First-principles data

crystal & theory & remark & K atom height h relative to the outer atomic plane of the sheet at charge 0 [Å] & Bader charge of K for the defect in charge state 0 [e] & total spin moment, charge state -1 [μB] & separation between the K atom and its closest neighbour, P, for q = -1 [Å] & K atom height h relative to the outer atomic plane of the sheet at charge -1 [Å] & Bader charge of K for the defect in charge state -1 [e] \\
\hline
K adatom on free-standing phosphorene & DFT-HSE06 & such sites, shapes and spins missed their lab check & 2.57 & 0.87 & 0.0 & 3.17 & 2.53 & 0.84 \\